r²SCAN run on W segregated at the Σ7 (321)[-111] symmetric tilt grain boundary in fcc Rh, one solute atom per 0.81 nm² (remark: not checked against measurements; the host has moments that may be an artifact) finished: free-surface segregation energy from a substitutional site in bulk Rh (negative if bound) (solute at its most stable site on either fracture surface) = -0.28 eV